SiH2I2 on Ru/Si-terminated RuSi(110) (CsCl prototype) | rev-vdW-DF2 | shortest bond from adsorbate Si to surface Ru 2.41 Å | shortest bond from adsorbate H to surface Ru 1.68 Å | I-Si bond length within the adsorbate 2.50 Å | longest Si-H bond length within the adsorbate 1.85 Å